First-principles data

monoclinic HfCu2Te2Se (C2/m, #12), calculated at 300 K / r2SCAN meta-GGA / lattice thermal conductivity 2.5 W/(m K) / isotopically pure lattice thermal conductivity 2.5 W/(m K) / lattice thermal conductivity in 100 nm grains 1.5 W/(m K) / lattice thermal diffusivity 1.5 mm²/s / isochoric heat capacity 1.67 MJ/(m³ K) / heat capacity weighted anharmonic linewidth percent of frequency 2.3
trigonal Be2CaP2 (P-3m1, #164), free holes / HSE06 + SOC / highest power factor over relaxation time (300 K) 6.0 ×10¹⁰ W/(m K² s) / highest power factor over relaxation time (600 K) 17 ×10¹⁰ W/(m K² s) / highest power factor over relaxation time (900 K) 31 ×10¹⁰ W/(m K² s)
orthorhombic BiLa3O7 (Cmcm, #63), free holes / r2SCAN + SOC / Seebeck coefficient at 900 K (doping 1e+18 per cm³) 771 μV/K / Seebeck coefficient at 900 K (doping 1e+19 per cm³) 573 μV/K / Seebeck coefficient at 900 K (doping 1e+20 per cm³) 375 μV/K / Seebeck coefficient at 900 K (doping 1e+21 per cm³) 182 μV/K
calcium metaborate(I) / r2SCAN meta-GGA (remark: without LO-TO splitting) / top optical phonon 1604 cm⁻¹
cubic BiGa4As3 (P-43m, #215) / r2SCAN+rVV10 / states at Fermi level with spin-orbit coupling 0.00 per eV per atom
EuSnTeO6 (P312), at 300 K / r2SCAN meta-GGA / frequency below which heat is carried in 100 nm grains (50%) 69 cm-1 / frequency below which heat is carried in 100 nm grains (90%) 200 cm-1
triclinic CrIn2ZnO6 (P1, #1), calculated at 600 K / r2SCAN+U / frequency below which heat is carried in 100 nm grains (50%) 68 cm-1 / frequency below which heat is carried in 100 nm grains (90%) 201 cm-1
orthorhombic ZrZnSr2S5 (Cmc2_1, #36) / r2SCAN meta-GGA (remark: signs depend on the cell's orientation) / piezoelectric stress coefficient (e15) 0.07 C/m² / piezoelectric stress coefficient (e24) -0.06 C/m² / piezoelectric stress coefficient (e31) 0.13 C/m² / piezoelectric stress coefficient (e32) 0.27 C/m² / piezoelectric stress coefficient (e33) 0.46 C/m²